First-principles data

CH$_{2}$CC* + O* → CHCC* + OH* on Ru(10-11) | r²SCAN+rVV10//rev-vdW-DF2 (remark: not checked against measurements) | reaction energy (each species adsorbed separately): 0.30 eV
initially bare Si0.5Ge0.5(100), with buckled dimers (p(2×2)), after adsorbing 6.5 Br per nm², reaction Br(g) → Br(surface), cell area 1.23 nm² | HSE06//r²SCAN+rVV10 (remark: r2SCAN+rVV10 missed its lab check on metals; one random arrangement of the alloy) | mean reaction energy (from zero up to this coverage): -3.13 eV
amorphous In-Ga-Zn oxide (In:Ga:Zn = 2:1:2), O atom (bonded to 1 Ga and 3 Zn; 3.31 Å from the defect) at an O vacancy holding one H (charge +1; as H on metal; the missing O was bonded to 2 In and 2 Zn; nearest metals Zn at 1.8 Å, Zn at 1.9 Å, In at 2.2 Å, In at 2.6 Å and Ga at 3.4 Å) | HSE06 on r²SCAN geometries (remark: such values missed their lab check; a learned potential made the glass) | quadrupole coupling C_Q of ¹⁷O: -1.92 MHz
gas-phase dissociative electron attachment e⁻ + MoO2Cl2(NHMe2) → MoO2Cl(NHMe2) + Cl⁻ | ωB97M-V//ωB97X-D3(BJ) (remark: not checked against measurements) | thermochemical threshold energy at 0 K: -0.36 eV
phosphosilicate glass with one P to eight Si (modelled as Si32P4O74), reaction P-O + H2O → P-OH + H-O of one molecule with one P-O bond, at one 1.56 Å bond picked for a low transition state, with the attacked P bonded to 4 O, and the leaving O to 1 P and 1 Si at an angle of 153° to the bond | PBE0-D3(BJ) on r²SCAN+rVV10 geometries (remark: not checked against measurements; the glass is a bond-switching model) | energy of the molecule beside the bond before it reacts (relative to the free gas and the empty glass): -0.48 eV
gaseous FeMe2, name: dimethyliron | ωB97X-D3(BJ) | Hirshfeld charge on the Fe atom: 0.52 e | Hirshfeld charge on each methyl ligand: -0.26 e | Hirshfeld spin population on the Fe atom: 3.88 | Hirshfeld spin population on each methyl ligand: 0.06
HfO$_{2}$/SiO$_{2}$/Si(110), O atom (bonded to 1 Si at 1.59 Å and 2 Hf at 2.13 to 2.47 Å; 1.0 Å into the amorphous SiO2 from the SiO2/HfO2 interface nearest the channel's upper face) in a stack | PBEsol ΔSCF on HSE06 geometries (remark: atoms' shifts narrowly missed their lab check; one small model of the interface) | core-level O 1s binding-energy shift (relative to the mean line inside the amorphous SiO2 on the channel's upper face): -0.83 eV | initial-state part of the O 1s shift (relative to the mean line inside the amorphous SiO2 on the channel's upper face): -0.32 eV | final-state (screening) part of the O 1s shift (relative to the mean line inside the amorphous SiO2 on the channel's upper face): -0.51 eV
gas-phase reaction Ru(tmm)(CO)2 + HOSiH2OSiH2OH → RuH(OSiH2OSiH2OH)(tmm)(CO)2, second reactant: a molecular model of a pair of neighbouring silanols; surface modeled: silica; tmm: trimethylenemethane | ωB97X-D3(BJ) | Hirshfeld charge on the Ru in the first reactant: 0.34 e | H-O distance (reacting bond in the second reactant): 0.97 Å | H-O Mayer bond order (reacting bond in the second reactant): 0.93
the reaction MoCp(CO)2(NO)* + O* → Mo(cyclo[CCHCHCHCH])(CO)2(NO)* + OH* on Mo(111) | harmonic transition-state theory on RPBE//rev-vdW-DF2 (remark: further bonds break past the saddle) | log10 of the forward rate constant in s⁻¹ (200 °C, per site at unit coverages): 3.6 | log10 of the forward rate constant in s⁻¹ (300 °C, per site at unit coverages): 5.2 | log10 of the forward rate constant in s⁻¹ (400 °C, per site at unit coverages): 6.4 | log10 of the backward rate constant in s⁻¹ (300 °C, per site at unit coverages): 12.0
tetragonal (P42/nmc) HfO2 with Lu on 6.25% of the cation sites and Ta on 6.25% of the cation sites, stress-free, one quasi-random Hf28Lu2Ta2O64 cell | HSE06 (remark: not checked against measurements; the tetragonal cell is distorted, and is tetragonal only on average) | shortest edge of the pseudocubic cell: 5.076 Å | middle edge of the pseudocubic cell: 5.081 Å | longest edge of the pseudocubic cell: 5.231 Å
amorphous In-Ga-Zn oxide (In:Ga:Zn = 2:2:1), Ga atom (bonded to 6 O; to 5 O without the defect; 3.65 Å from the defect) at interstitial H (charge -1; as H on metal; nearest metals Ga at 1.8 Å, In at 2.0 Å, In at 2.7 Å, In at 3.0 Å and Ga at 3.0 Å) | r2SCAN (remark: such values missed their lab check; a learned potential made the glass; usually not the lowest form at this charge) | quadrupole coupling C_Q of ⁷¹Ga: -17.8 MHz | field-gradient asymmetry η: 0.24
melt-quenched amorphous InGaZnO$_{4}$ (quench rate 270 K/ps), Ga atom (bonded to 4 O; 3.58 Å from the defect) at an O vacancy (charge +2; the missing O was bonded to 1 In, 1 Ga and 1 Zn; nearest metals In at 2.6 Å, Zn at 2.7 Å, Zn at 2.8 Å, Ga at 2.9 Å and In at 3.1 Å) | r2SCAN (remark: not checked against measurements; a learned potential made the glass; includes a lasting rearrangement of the glass; without the cell's charged background, about 0.2 eV higher per unit of positive charge; with the core hole its sign may differ) | initial-state Ga 1s binding-energy shift (relative to its element's mean in the defect-free film): 0.17 eV | initial-state Ga 1s binding-energy shift (relative to the same atom without the defect): 0.08 eV